Compound & Symmetry & Method & Result \\
\hline
Zr11VO24 & Pmm2 & GGA-PBE & unit-cell parameter a 7.262 Å; cell parameter along the b axis 10.75 Å; c lattice constant 5.282 Å; ρ_calc 5.795 g/cm3; mean distance to the closest neighbouring atom 2.032 Å; distance from oxygen to the closest atom in its first coordination shell 1.832 Å \\
K3Fe2CoF9 & P4/mmm & PBE+U & unit-cell parameter a 4.183 Å; c lattice constant 12.40 Å \\